{"compound": "LaAu", "space_group": "Cmcm", "system": "biaxially strained by +1% in the (001) plane, cell otherwise fixed", "method": "r2SCAN meta-GGA", "nearest-neighbor distance averaged over all atoms [Å]": 3.170, "minimum first-shell coordination distance d_min of La [Å]": 3.188, "maximum first-shell La–neighbour separation r_max [Å]": 3.274}